formula & symmetry & case & functional & D(E) averaged from about 0.4 eV below to about 0.4 eV above EF [states/eV per atom] \\
\hline
C2Ge2Si3Sn & P3m1 & Al_Si (next to 3 C and 1 Ge), 1 out of 12 & AM05 & 0.082 \\
Ga2LaZn2 & Fmmm & - & PBEsol & 0.336 \\